| Formula | Symmetry | System | Method | E_ads(H) from BEEF-vdW [eV] |
|---|---|---|---|---|
| TaZn2Ga | P4/mmm, #123 | (111) surface | BEEF-vdW, on RPBE's structures | -0.64 |